According to rev-vdW-DF2//r2SCAN+rVV10, the reaction O-SiH2(NEt2)* + H2O → O-SiH(NEt2)(OH)* + H2 (co-reactant's ligand exchange; following O-H* + SiH2(NEt2)2 → O-SiH2(NEt2)* + HNEt2; the grafted Si is bonded to one O of the surface) on α-cristobalite SiO₂(101) with a single-silanol density of 4.9 nm⁻² (computational cell spanning 1.63 nm^2) (remark: not checked against measurements; includes a rearrangement after desorption) has a ΔE_des (gaseous product) of -0.51 eV.
According to RPBE//r2SCAN+rVV10, the etch step *Ga + *AsH2 + HF(g) → *Ga-F + AsH3(g) (HF turning AsH2 into AsH3, with its F going to Ga; once the site has reacted with 2 HF) on unpassivated In₀.₅Ga₀.₅As(110) surface (lateral cell size: 1.46 nm²) (remark: not checked against measurements; a better way to the gas may need less; the alloy is an ordered stand-in) has an E_des of the gaseous product of 0.18 eV.
According to RPBE//r2SCAN+rVV10, the etch step *Sn + *OH + HCl(g) → *Sn-Cl + H2O(g) (HCl turning OH into H2O; once the site has reacted with 1 HCl) on clean (110) face of SnO₂ in the tetragonal rutile structure (lateral cell size: 1.29 nm²) (remark: not checked against measurements; a better way to the gas may need less; sensitive to the slab's thickness) has an E_des of the gaseous product of 1.38 eV.
According to HSE06-D3(BJ)//r2SCAN+rVV10, the etch step (*Ge)2GeI2 → the surface without it + GeI2(g) (GeI2 leaving; once the site has reacted with 1 HI) on Ge(111) with one H on each top Ge atom (in-plane supercell area: 1.25 nm2) (remark: r2SCAN+rVV10 missed its lab check on desorption; the product is barely a minimum) has an E_des(product) of 0.98 eV.
At the RPBE//r2SCAN+rVV10 level, the ligand transfer F* + Si(CH3)4 → CH3* + SiF(CH3)3, which hands CH3 to a top Li atom (originally bonded to 5 F) on LiF(100) surface (in-plane supercell area: 1.18 nm2) (remark: not checked against measurements; includes a rearrangement after desorption) shows an E_des(product) of -1.28 eV.
According to rev-vdW-DF2//r2SCAN+rVV10, the reaction O-H* + Zr(NMe2)4 → O-Zr(NMe2)3* + HNMe2 (first ligand exchange) on monoclinic HfO₂(1̄11) with a hydroxylated surface: terminal OH 2.3 nm⁻², bridging OH 2.3 nm⁻², H₂O 2.3 nm⁻² (1.31 nm² simulation cell) (remark: not checked against measurements; includes a rearrangement after desorption; other bonds change too) has an energy required to desorb the gaseous product of -0.15 eV.
At the r2SCAN+rVV10 level, the reaction C2H5* → H* + C2H4(g) (β-hydride elimination; the group's β H atom goes to a surface Sb atom that is three or more bonds from its site) at two bonded surface atoms (In-C2H5 and bare Sb) on otherwise clean InSb(110) surface (1.80 nm² simulation cell) (remark: not checked against measurements) shows an energy required to desorb the gaseous product of 0.21 eV.
At the rev-vdW-DF2//r2SCAN+rVV10 level, the etch step *TiF2 + *O + HF(g) + H2O(g) → *TiF2-F + *O-H + H2O(g) (HF splitting its H-F bond over TiF2 and O, with H2O as the proton's relay) on fluorine-covered rutile TiO₂(110) slab with 5.2 atop and 5.2 bridge-site F atoms per nm² (before the step, one Ti at the site has bonded neighbors O at 1.86, 1.90, 1.90, 2.02 Å and F at 1.97, 1.97 Å, simulation cell area 1.15 nm²) (remark: not checked against measurements; a better way to the gas may need less; sensitive to the slab's thickness; the product is barely a minimum; the surface is metastable, as it has a lower form) shows an E_des(product) of 0.58 eV.